DFT results

MnP-type NiSi (No. 62), +2% (001) biaxial strain, out-of-plane dimension fixed / r²SCAN / density of states within about 0.2 eV of the Fermi level: 0.270 states/eV per atom
BiIn₃Se₂Te₄ (No. 160) / r2SCAN+rVV10 / density of states within about 0.2 eV of the Fermi level: 0.188 states/eV per atom